First-principles data

compound; system; functional; remark; stable charge state at the VBM of InP [e]; stable charge q at the InP conduction-band edge Fermi level position [e]
P_In point defect close to the Al2O3/InP(001) interface, In-terminated on the InP side; 8.6 Å into the InP from interface 2, the lower cation-terminated (001) face of InP against Al2O3, at a site bonded to 4 P; TASK; "one site in one model; shallow levels aren't counted; a stable charge may be missing"; 1; -1